Simulation summary

According to hybrid DFT (HSE06), Sr<sub>5</sub>Mg<sub>2</sub>Sb<sub>5</sub>F (space group No. 63) has a calculated E<sub>g</sub> (direct) of 0.15 eV, a bandgap calculated with spin–orbit coupling (SOC) of 0.06 eV and a calculated smallest direct gap including spin–orbit coupling (SOC) of 0.06 eV.
At the hybrid DFT (HSE06) level, Sr2EuTaO6 (space group R-3) shows a calculated E<sub>g</sub> (direct) of 3.85 eV.